DFT results

| Crystal | Space group | Method | Unscreened Drude plasma frequency ħω_p [eV] | Lowest bulk plasmon energy [eV] | −ε1/ε2 at 633 nm | Solar absorptivity of the opaque material [%] | Visible light transmittance of a 10 nm film [%] | Interband ε2 averaged over 800–2500 nm |
|---|---|---|---|---|---|---|---|---|
| LaMgRh4 | F-43m | r²SCAN | 4.12 | 9.52 | 0.46 | 33 | 26 | 61 |